[r2SCAN] Sc2Zr2Co2In5 (space group P2/m): largest spin magnetic moment in an atom-centered sphere = 1.07 μ_B